Calculated properties

Crystal, Space group, Method, Remark, Energy of mixing from Sc3Zr and Sc3Hf in the Pmmn structure [meV/atom]
ZrHfSc₆, "Pmm2, no. 25", WC, doubtful: it includes the strain energy of another functional's geometry, 0.385